Computed values

PbSnCl4 (space group R-3m), (11-20) biaxial strain, ε = -2.4%
functional: MACE-MPA-0 (machine-learned potential)
volume: 28 Å³/atom

ZrWMo2N4 (space group P-3m1)
functional: DFT (PBE)
volume: 11 Å³/atom